DFT results

Within r2SCAN with HSE06 band edges, an iridium atom occupying a strontium lattice site in Aurivillius-phase SrBi₂Ta₂O₉ [Cmc2₁, No. 36] (remark: spin-orbit coupling matters here, and is left out; less sure for a partly filled d or f shell; the host's gap is unsure) is found to have a (2+/3+) thermodynamic transition level above the valence band edge of 1.10 eV, a (2+/3+) thermodynamic transition level below the conduction band edge of 2.67 eV, a (+/2+) thermodynamic transition level above the valence band edge of 1.63 eV, a (+/2+) thermodynamic transition level below the conduction band edge of 2.13 eV, a (-/+) thermodynamic transition level above the valence band edge of 2.57 eV and a (-/+) thermodynamic transition level below the conduction band edge of 1.19 eV. Within HISS, a vacancy on the lanthanum sublattice in rhombohedral LaAlO₃ [R-3c, No. 167] (net spin 1 μB at charge -2 and 0 μB at charge -3) (remark: this method missed its lab check) is found to have a (3-/2-) thermodynamic transition level above the valence band edge of 1.27 eV and a (3-/2-) thermodynamic transition level below the conduction band edge of 4.89 eV. Within DFT-HSE06, a lithium atom occupying an aluminum lattice site in luzonite Ga₀.₇₅Al₀.₂₅As [P-43m, No. 215] (an ordered alloy) (remark: not converged with the cell's size) is found to have a (2-/-) thermodynamic transition level above the valence band edge of 0.27 eV and a (2-/-) thermodynamic transition level below the conduction band edge of 1.41 eV. Within DD-r2SCAN, the magnesium–oxygen complex (Mg_{Si}–O_{C}) in 4H-SiC (in its lowest form at each charge) (remark: not checked against measurements) is found to have a (-/0) thermodynamic transition level above the valence band edge of 3.08 eV, a rate of change with pressure of ET − EV for the (0/-1) level of 20 meV/GPa and a pressure coefficient of EC − ε(0/-1) of -17 meV/GPa.